{"formula": "Mg2SiO4", "sg": "Fd-3m", "case": "Re substituting for Mg, 1 in 8", "xc": "GGA-PBEsol", "total spin moment m_s of the cell [μB]": 1, "highest spin moment of any atom [μB]": 0.590}
{"formula": "tetragonal Li₆CoO₄", "sg": "No. 137", "case": "Cd_Li center (site 2 of 2), 1-in-24 replacement", "xc": "PBEsol+U", "total spin moment m_s of the cell [μB]": 11, "highest spin moment of any atom [μB]": 2.650}
{"formula": "tetragonal K₂CoV₂O₇", "sg": "No. 113", "case": "Cuᵢ⁰ center, cell size N_atoms = 24", "xc": "r²SCAN", "total spin moment m_s of the cell [μB]": 7, "highest spin moment of any atom [μB]": 2.499}
{"formula": "pyrite-type SiN₂", "case": "Zn_Si center, 1-in-16 replacement", "xc": "LDA", "remark": "doubtful: the moment doesn't fit the electron count, so bands are partly filled on this k-mesh", "total spin moment m_s of the cell [μB]": 0.989, "highest spin moment of any atom [μB]": 0.102}
{"formula": "rhombohedral CaCr₂HfO₆", "sg": "No. 146", "case": "V_O⁰ center (4-fold site), cell size N_atoms = 40", "xc": "r²SCAN+rVV10", "total spin moment m_s of the cell [μB]": 0.000, "highest spin moment of any atom [μB]": 2.818}
{"formula": "hexagonal perovskite Ba₃CaRu₂O₉", "case": "Cl_O center (next to 1 Ru), 1-in-18 replacement", "xc": "r²SCANh", "remark": "not the ground state", "total spin moment m_s of the cell [μB]": 7, "highest spin moment of any atom [μB]": 1.695}
{"formula": "rhombohedral Al₇P₆As", "sg": "No. 160", "case": "V_P⁰ center (site 5 of 6), cell size N_atoms = 56", "xc": "LDA", "remark": "doubtful: the moment doesn't fit the electron count, so bands are partly filled on this k-mesh", "total spin moment m_s of the cell [μB]": 0.556, "highest spin moment of any atom [μB]": 0.121}
{"formula": "cubic FrCdCl₃", "sg": "No. 221", "case": "Li_Cd center, 1-in-8 replacement", "xc": "SCAN+rVV10", "remark": "doubtful", "total spin moment m_s of the cell [μB]": 0.999}